lithium lanthanum gold oxide (LiLa4AuO8) (space group Cmmm, No. 65) by r²SCAN -> La 5d PDOS per atom integrated over occupied states 1.2, DOS-weighted average of E − E_VBM over occupied La 5d states -2.01 eV, La 4f PDOS per atom integrated over occupied states 0.2, DOS-weighted average of E − E_VBM over occupied La 4f states -1.07 eV, Au 5d PDOS per atom integrated over occupied states 8.7, DOS-weighted average of E − E_VBM over occupied Au 5d states -4.33 eV
strontium gallium germanide (SrGaGe) (space group P3m1, No. 156) by r²SCAN -> Ga 4s PDOS per atom integrated over occupied states 1.2, occupied Ga 4s band centre relative to EF -7.09 eV, Ga 4p PDOS per atom integrated over occupied states 2.5, occupied Ga 4p band centre relative to EF -3.14 eV, Ge 4s PDOS per atom integrated over occupied states 1.3, occupied Ge 4s band centre relative to EF -9.09 eV
La-Mg-Al compound La5Mg2Al (space group I4/mmm, No. 139) by r²SCAN -> La 5d PDOS per atom integrated over occupied states 2.5, occupied La 5d band centre relative to EF -1.07 eV, La 4f PDOS per atom integrated over occupied states 0.1, occupied La 4f band centre relative to EF -0.65 eV, Al 3p PDOS per atom integrated over occupied states 2.2, occupied Al 3p band centre relative to EF -1.23 eV
Y-Sc-In compound YSc2In (space group Immm, No. 71) by r²SCAN -> Y 4d PDOS per atom integrated over occupied states 2.2, occupied Y 4d band centre relative to EF -1.32 eV, Sc 3d PDOS per atom integrated over occupied states 1.8, occupied Sc 3d band centre relative to EF -0.92 eV, In 5s PDOS per atom integrated over occupied states 1.2, occupied In 5s band centre relative to EF -5.83 eV
ordered Hf0.25Zr0.75Co2 (space group R3m, No. 160) by r²SCAN -> Hf 5d PDOS per atom integrated over occupied states 3.1, occupied Hf 5d band centre relative to EF -2.74 eV, Zr 4d PDOS per atom integrated over occupied states 3.2, occupied Zr 4d band centre relative to EF -2.67 eV, Co 3d PDOS per atom integrated over occupied states 7.8, occupied Co 3d band centre relative to EF -2.52 eV
C12H20BPSi (space group P21, No. 4) by r2SCAN+rVV10 -> P 3p PDOS per atom integrated over occupied states 2.7, DOS-weighted average of E − E_VBM over occupied P 3p states -4.10 eV, H 1s PDOS per atom integrated over occupied states 0.7, DOS-weighted average of E − E_VBM over occupied H 1s states -4.39 eV
RbK2GdCr2O8 (space group C2) by r2SCAN+U -> Rb 4p PDOS per atom integrated over occupied states 6.0, DOS-weighted average of E − E_VBM over occupied Rb 4p states -10.69 eV, K 3p PDOS per atom integrated over occupied states 6.0, DOS-weighted average of E − E_VBM over occupied K 3p states -13.59 eV, Gd 5d PDOS per atom integrated over occupied states 1.2, DOS-weighted average of E − E_VBM over occupied Gd 5d states -4.51 eV
zinc manganese indium sulfide (ZnMnInS4) (space group Imma, No. 74) by r²SCAN -> Zn 3d PDOS per atom integrated over occupied states 10, occupied Zn 3d band centre relative to EF -7.06 eV, Mn 3d PDOS per atom integrated over occupied states 5.2, occupied Mn 3d band centre relative to EF -3.54 eV, In 5s PDOS per atom integrated over occupied states 0.9, occupied In 5s band centre relative to EF -7.11 eV